First-principles data

Q: What does DFT-PBE give for InSc₂N₃ (space group I4/mmm, No. 139) (uniaxial strain ε = -0.75% along [001])?
A: The unit-cell parameter a is 3.243 Å, the cell length c is 13.73 Å, the theoretical density is 5.676 g cm⁻³, the avg. NN distance r_NN is 2.231 Å, the d_min(Sc–first shell) is 2.201 Å and the longest Sc–X distance (X = first-shell neighbor) is 2.307 Å.